DFT results

compound	system	method	remark	IR intensity per cell with the field normal to the surface [km/mol]
hydroxylated (101) face of α-cristobalite SiO2 with 4.9 OH nm⁻² present as single silanols	band of the O-H stretch of OH bonded to Hf and Si (one mode per cell) at the reacting site before the step Hf-O-H* + Ti(OMe)4 → Hf-O-Ti(OMe)3* + MeOH (earlier: HfCl4 binds at O-H and loses Cl as HCl, then H2O replaces the grafted group's Cl with OH, releasing HCl (three times)), lateral cell size 1.6 nm²	r²SCAN+rVV10	not checked against measurements	15